Simulation summary

When a (110) slab of InSn (P4/mmm, No. 123) (9.4 Å thick film) is calculated with r2SCAN meta-GGA, the work function Φ is 4.18 eV. We ran r2SCAN meta-GGA on a (010) slab of HfTaNbC₃ (Imm2, No. 44) (9.0 Å thick film) and found that its DOS within ~0.2 eV of EF is 0.226 states/eV per atom. When a neutral Ce-on-Al antisite in CeAl2 (Fd-3m) (24-atom cell, Al-rich) is calculated with PET-OMat-S (machine-learned potential), the E_f is 3.32 eV. We ran DFT (PBE) on a neutral O interstitial in Ag3O4 (P21/c) (28-atom cell, Ag-rich) (remark: doubtful: it includes the strain energy of another functional's geometry) and found that its E_f is 1.35 eV. When HfZr₂W₃N₆ (P6̄, No. 174) is calculated with PET-OMat-S (machine-learned potential), the Debye temperature ΘD from the average sound velocity is 513.6 K. When the (0001) surface of In2S3 (R-3c) (8.9 Å film) is calculated with PBE0@PBE, the ionization energy is 7.88 eV. We ran MACE-MPA-0 (machine-learned potential) on a (112̄0) slab of Al₅P₃As₂ (R3m, No. 160) (5.9 Å thick film) and found that its surface energy σ is 0.74 J m⁻². When a Mg-on-In substitution in cubic In₂Ge₂O₇ (1/8 substitution) is calculated with PBE+D3(BJ), the total magnetization of the cell is 0.999 μ_B and the maximum local spin moment is 0.084 μ_B. When a free-standing 2D crystal of GeSb₂Se₂Te₂ (R3m, No. 160) (thickness 1 layer) is calculated with HSE06 hybrid DFT (remark: doubtful: the step to a band edge, which was taken from another method's bands, may not hold here), the ionization energy is 4.64 eV. We ran HSE06@PBE on a (110) slab of CdGeP₂ chalcopyrite (8.1 Å thick film) and found that its ionization energy is 5.74 eV. When a neutral Y vacancy in La₄Y₂O₉ (P1̄, No. 2) (30-atom supercell, referenced to the pure elements) is calculated with SevenNet-0+D3(BJ) (machine-learned potential), the E_f is 12.09 eV. We ran rSCAN on a free-standing 2D crystal of MoSeTe (P3̄m1, No. 164) (number of layers: 2) and found that its CBM depth below vacuum is 4.54 eV. We ran HSE06@PBE on a (010) slab of MgPbS₂ (Pmmn, No. 59) (14.2 Å thick film) and found that its CBM depth below vacuum is 3.03 eV. When TaNb3N4 (Pmm2) is calculated with DFT-LDA, the ΔHf is -1.58 eV atom⁻¹. We ran DFT (PBE) on Mo (Im-3m) and found that its DOS within ~0.4 eV of EF is 0.679 states/eV per atom. We ran r2SCAN meta-GGA on Ga substituting for Zn (next to 3 Sn and 7 Zn) in Zn3Sn (Pmmn) (4.17% Ga) (remark: doubtful: the cells may differ in a second way, such as a distortion that only some of them made, so their differences needn't come from the stated change) and found that its DOS within ~0.4 eV of EF is 0.320 states/eV per atom. When a (001) thin film of MoPt (approximately 10 Å in thickness, {10-10}-oriented with respect to the parent hexagonal axes) is calculated with vdW-DF-cx, the work function Φ is 4.87 eV. We ran DFT (PBEsol) on the neutral Hg self-interstitial in CdHg₄S₅ (I4̄m2, No. 119) (periodic cell with 30 atoms) and found that its maximum change in position of a host atom is 1.154 Å. We ran DFT (PBEsol) on a Zn-on-Li substitution in LiMgVO₄ (Cmcm, No. 63) (1/4 substitution) and found that its total magnetization of the cell is 0.996 μ_B and its maximum local spin moment is 0.569 μ_B. We ran DFT (PBEsol) on a neutral Sr vacancy in SrPd3O4 (Pm-3n) (32-atom cell) and found that its DOS within ~0.4 eV of EF is 0.499 states/eV per atom. When rock salt ScBi is calculated with DFT (PBEsol), the a-axis length is 5.937 Å, the volumetric mass density is 8.062 g/cm³, the nearest-neighbor distance averaged over all atoms is 2.968 Å and the shortest interatomic contact is 2.968 Å. In the lab, ScBi (Fm-3m) shows a = 5.954 Å (NaCl type, X-ray diffraction). When a (110) slab of half-Heusler NiMnSb (10.3 Å thick film) is calculated with DFT-LDA, the DOS within ~0.2 eV of EF is 0.369 states/eV per atom and the maximum local spin moment is 3.967 μ_B. When a (110) slab of PbCl₂ (Fm3̄m, No. 225) (12.2 Å thick film) is calculated with HSE06 hybrid DFT, the ionization energy is 7.24 eV. When a P-on-Se substitution in CdI2-type PtSe₂ (1/18 substitution) is calculated with optB88-vdW (remark: doubtful), the DOS within ~0.4 eV of EF is 0.241 states/eV per atom.